Calculated properties

| Formula | Symmetry | Theory | Result |
|---|---|---|---|
| intermetallic Ti2NbAl5 | Pmmm | PBEsol | Debye temperature from elastic constants 584.0 K |
| CdBe4S2Se3 | R3m | PBEsol | Debye temperature from elastic constants 399.8 K |
| intermetallic WTi4 | C2/m | HSE03 | Debye temperature from elastic constants 363.9 K |
| intermetallic Nb8Ga | Fmmm | PBEsol | Debye temperature from elastic constants 318.8 K |
| scandium indium oxide (Sc2InO) | R-3m | HSE06 | Debye temperature from elastic constants 476.5 K |
| hafnium titanium carbide (HfTiC2) | Pmmn | PBEsol | Debye temperature from elastic constants 649.6 K |
| Ca3MgPNI2 | Pm | PBEsol | Debye temperature from elastic constants 296.0 K; reciprocal of the direction-averaged inverse hole effective mass 0.779 m0 |
| Al2NP | P3m1 | vdW-DF2 | Debye temperature from elastic constants 652.6 K |
| molybdenum gallium carbide (Mo2GaC) | P-6m2 | PET-OMAD-S (machine-learned potential) | Debye temperature from elastic constants 515.4 K |
| Mg2In2I3BrCl2 | Fmmm | MACE-MPA-0 (machine-learned potential) | Debye temperature from elastic constants 180.3 K |
| Ba2Ca2P2O | I4/mmm | PBEsol | Debye temperature from elastic constants 327.2 K |
| vanadium chromium nitride (V4Cr2N3) | C2 | PBEsol | Debye temperature from elastic constants 751.2 K |
| hafnium titanium platinum phosphide (HfTi2Pt4P4) | I-42m | PBEsol | Debye temperature from elastic constants 262.3 K |
| ScBr2I | Cmcm | r2SCAN | Debye temperature from elastic constants 136.6 K |
| hafnium aluminum boride (Hf3Al5B) | R32 | PET-OMat-S (machine-learned potential) | Debye temperature from elastic constants 359.5 K |
| ZrAuZn2 | F-43m | PBEsol | Debye temperature from elastic constants 209.2 K |